Computed values

HSE06 gives Ti2MoSb [P4/mmm] an electronic density of states near the Fermi level (within about 0.2 eV) of 0.548 states/eV per atom and an average Fermi velocity of 4.403 10⁵ m/s.

MS-B86bl gives NbAl [P21/m] (on the lattice of VAl) an electronic density of states near the Fermi level (within about 0.2 eV) of 0.572 states/eV per atom and an average Fermi velocity of 4.043 10⁵ m/s.

SCAN predicts that FeRhSi2 [P4/mmm] has an electronic density of states near the Fermi level (within about 0.2 eV) of 0.391 states/eV per atom, an average Fermi velocity of 4.523 10⁵ m/s, a spin polarization ratio near the Fermi energy of 56.37 % and a maximum local spin moment of 1.272 μ_B.

mBEEF predicts that AlPt2In [Cmcm] has an electronic density of states near the Fermi level (within about 0.2 eV) of 0.246 states/eV per atom.